| compound | symmetry | functional | remark | result |
|---|---|---|---|---|
| Zr<sub>6</sub>PtIn | Pm-3, No. 200 | DFT-r2SCAN | metallic, and in good metals electrons carry most of the heat | electronic thermal conductivity LσT at 300 K (Wiedemann–Franz) 8.0 W m⁻¹ K⁻¹; ratio of bulk modulus to shear modulus 2.66; longitudinal wave velocity 4.57 km s⁻¹; v<sub>t</sub> 2.29 km s⁻¹; average speed of sound 2.57 km s⁻¹; Debye temperature θ<sub>D</sub> 276 K; κ<sub>min</sub> 0.66 W m⁻¹ K⁻¹ |
| BaPrTcN<sub>4</sub> | P2<sub>1</sub>/m, No. 11 | DFT-r2SCAN | 4f levels left out | ΔE<sub>hull</sub> 0.0 meV atom⁻¹; theoretical density 5.62 g cm⁻³ |
| Zr<sub>5</sub>Bi<sub>4</sub> | I4/m, No. 87 | r²SCAN+rVV10 | - | DOS(E<sub>F</sub>) 0.77 per eV per atom |
| Hf<sub>2</sub>Mn<sub>3</sub>Ge | P6<sub>3</sub>/mmc, No. 194 | DFT-r2SCAN | - | volume 16.1 Å³/atom |
| Pt<sub>5</sub>Zn<sub>2</sub>Si | Pbam, No. 55 | DFT-r2SCAN | - | Pt-5d N(E<sub>F</sub>) per eV per Pt atom 0.15; Zn-3d N(E<sub>F</sub>) per eV per Zn atom 0.005; Si-3p N(E<sub>F</sub>) per eV per Si atom 0.19 |
| SrRhIrP2 | I-4m2 | DFT-r2SCAN | - | Sr-4d N(E<sub>F</sub>) per eV per Sr atom 0.41; Rh-4d N(E<sub>F</sub>) per eV per Rh atom 0.32; Ir-5d N(E<sub>F</sub>) per eV per Ir atom 0.33; P-3p N(E<sub>F</sub>) per eV per P atom 0.29 |
| LaZn<sub>2</sub>Al<sub>4</sub> | Cmmm, No. 65 | DFT-r2SCAN | - | Im ε<sub>inter</sub> at ħω = 0.5 eV 93; Im ε<sub>inter</sub> at ħω = 0.75 eV 62; Im ε<sub>inter</sub> at ħω = 1 eV 51; Im ε<sub>inter</sub> at ħω = 1.25 eV 49; Im ε<sub>inter</sub> at ħω = 1.5 eV 46; Im ε<sub>inter</sub> at ħω = 2 eV 30 |
| fcc Pb | - | DFT-r2SCAN | - | lightness in the CIE L*a*b* color space 87; a* value 1; CIELAB b* -2; chroma in the CIE L*a*b* colour space 2 |
| Pt<sub>2</sub>Ga<sub>2</sub>Al | P-3m1, No. 164 | DFT-r2SCAN | - | zz component of the Ga electric-field-gradient tensor in its principal axis system -7.91 ×10²¹ V/m²; gallium electric field gradient (EFG) asymmetry parameter 0.00; unsigned quadrupole coupling constant (QCC) of Ga 32.7 MHz; highest zero-field quadrupole resonance frequency of the Ga nuclei 16.4 MHz; zz component of the Al electric-field-gradient tensor in its principal axis system 4.59 ×10²¹ V/m²; aluminum electric field gradient (EFG) asymmetry parameter 0.00 |
| LaYPt<sub>10</sub> | Pmmm, No. 47 | DFT-r2SCAN | - | reflectance at 450 nm 59 %; reflectance at 550 nm 65 %; reflectance at 633 nm 64 %; reflectance at 650 nm 64 % |
| Nb<sub>6</sub>CrRh | I4/mmm, No. 139 | DFT-r2SCAN | - | Im ε<sub>inter</sub> at ħω = 0.5 eV 110; Im ε<sub>inter</sub> at ħω = 0.75 eV 83; Im ε<sub>inter</sub> at ħω = 1 eV 66; Im ε<sub>inter</sub> at ħω = 1.25 eV 50; Im ε<sub>inter</sub> at ħω = 1.5 eV 42; Im ε<sub>inter</sub> at ħω = 2 eV 26 |
| Bi<sub>3</sub>Se<sub>4</sub> | R-3m, No. 166 | r²SCAN+rVV10 | - | minimum bismuth–selenium bond distance d<sub>min</sub> 2.85 Å |
| Sn<sub>2</sub>VF<sub>6</sub> | P-3m1, No. 164 | r²SCAN+U | - | avg. spin mag. moment per V (own + induced) 3 μ_B |
| WMo<sub>3</sub>Se<sub>4</sub>S<sub>4</sub> | P3m1, No. 156 | r²SCAN+rVV10 | - | ΔE<sub>hull</sub> 29 meV atom⁻¹; cohesive energy 4.95 eV atom⁻¹; theoretical density 6.56 g cm⁻³; formation energy with SOC -0.818 eV atom⁻¹ |
| Ra<sub>2</sub>As<sub>6</sub>O<sub>11</sub> | P1, No. 1 | DFT-r2SCAN | - | number of electrons in occupied 4s states per As atom 1.3; barycentre of the filled part of the As 4s band referenced to the valence band edge E<sub>v</sub> -7.01 eV; number of electrons in occupied 4p states per As atom 1.8; barycentre of the filled part of the As 4p band referenced to the valence band edge E<sub>v</sub> -3.85 eV; number of electrons in occupied 2p states per O atom 5.0; barycentre of the filled part of the O 2p band referenced to the valence band edge E<sub>v</sub> -3.05 eV |
| Sc<sub>3</sub>Ni<sub>7</sub>P<sub>4</sub> | C2/m, No. 12 | DFT-r2SCAN | - | modulus of rigidity 97.2 GPa; E-modulus 246 GPa; Poisson's ratio 0.27; theoretical density 6.29 g cm⁻³; bulk modulus 175 GPa; universal anisotropic index 0.08 |
| V<sub>2</sub>WIr<sub>3</sub> | P4/mmm, No. 123 | DFT-r2SCAN | - | zz component of the V electric-field-gradient tensor in its principal axis system 1.38 ×10²¹ V/m²; vanadium electric field gradient (EFG) asymmetry parameter 0.00; unsigned quadrupole coupling constant (QCC) of V 1.74 MHz; highest zero-field quadrupole resonance frequency of the V nuclei 0.372 MHz; zz component of the W electric-field-gradient tensor in its principal axis system 4.08 ×10²¹ V/m²; tungsten electric field gradient (EFG) asymmetry parameter 0.00 |
| KCuFeS<sub>2</sub> | I-4m2, No. 119 | DFT-r2SCAN | - | number of electrons in occupied 3p states per K atom 6.0; barycentre of the filled part of the K 3p band referenced to the valence band edge E<sub>v</sub> -15.27 eV; number of electrons in occupied 3d states per Cu atom 9.7; barycentre of the filled part of the Cu 3d band referenced to the valence band edge E<sub>v</sub> -3.09 eV; number of electrons in occupied 3d states per Fe atom 6.5; barycentre of the filled part of the Fe 3d band referenced to the valence band edge E<sub>v</sub> -3.31 eV |
| SrCaF4 | R-3m | GW (G0W0 from r²SCAN) | - | calculated smallest direct band-gap energy E<sub>g</sub>,dir 11.32 eV; VBM quasiparticle weight Z 0.81; CBM quasiparticle weight Z 0.90; calculated E<sub>g</sub>^SOC 11.10 eV; calculated smallest same-k valence-to-conduction gap with SOC 11.29 eV |
| LaCoNiAs<sub>2</sub> | P4/nmm, No. 129 | DFT-r2SCAN | - | lightness in the CIE L*a*b* color space 73; a* value -4; CIELAB b* 2; chroma in the CIE L*a*b* colour space 4 |
| Ta13Nb3 | Amm2 | DFT-r2SCAN | - | wavelength of the dip in reflectivity 560 nm; reflectance at the local minimum of the reflection spectrum 38 % |
| Sr<sub>2</sub>BiCu<sub>3</sub>O<sub>6</sub> | P4/mmm, No. 123 | DFT-r2SCAN | - | ratio of bulk modulus to shear modulus 2.67; longitudinal wave velocity 5.17 km s⁻¹; v<sub>t</sub> 2.58 km s⁻¹; average speed of sound 2.90 km s⁻¹; Debye temperature θ<sub>D</sub> 357 K; κ<sub>min</sub> 0.98 W m⁻¹ K⁻¹ |
| CuAu6In | Amm2 | DFT-r2SCAN | - | Im ε<sub>inter</sub> at ħω = 3 eV 8.3; Im ε<sub>inter</sub> at ħω = 5 eV 4.7 |
| Cs<sub>2</sub>AuPS<sub>4</sub> | Pbcm, No. 57 | r²SCAN+rVV10 | - | m*<sub>h</sub>,∥c 0.85 m0; a-axis hole mass m<sub>h</sub>,a 3.1 m0; m*<sub>h</sub>,b 15 m0 |